Calculated properties

r²SCAN predicts that Sc2SnS5 [C2/m, monoclinic] has a volume of 23.0 Å³/atom.